Computed values

| Compound | Space group | Theory | Result |
|---|---|---|---|
| RbTlCdCl₆ | P312, trigonal | r2SCAN+rVV10 shifted to the HSE06 gap | long-wavelength limit of the optical refractive index n∞ 1.76; high-frequency dielectric constant 3.08; index of refraction at 589 nm 1.80; long-wavelength birefringence 0.015; birefringence at a wavelength of 589 nm 0.019; Abbe coefficient 23 |
| Ag2Al2Se3S | C2 | r2SCAN shifted to the HSE06 gap | long-wavelength limit of the optical refractive index n∞ 2.39; high-frequency dielectric constant 5.71; index of refraction at 589 nm 2.53; long-wavelength birefringence 0.067; birefringence at a wavelength of 589 nm 0.067; threshold energy for direct absorption of 1 per micrometer 2.69 eV |
| TaNbFe₂Sb₂ | Pm, monoclinic | r2SCAN shifted to the HSE06 gap | long-wavelength limit of the optical refractive index n∞ 4.28; high-frequency dielectric constant 18.3; index of refraction at 589 nm 5.58; long-wavelength birefringence 0.002; birefringence at a wavelength of 589 nm 0.007; threshold energy for direct absorption of 1 per micrometer 2.09 eV |
| Cs₂NpNb₃O₁₂ | R-3m, rhombohedral | r2SCAN shifted to the HSE06 gap | long-wavelength limit of the optical refractive index n∞ 2.14; high-frequency dielectric constant 4.58; index of refraction at 589 nm 2.23; long-wavelength birefringence 0.053; birefringence at a wavelength of 589 nm 0.051; threshold energy for direct absorption of 1 per micrometer 3.44 eV |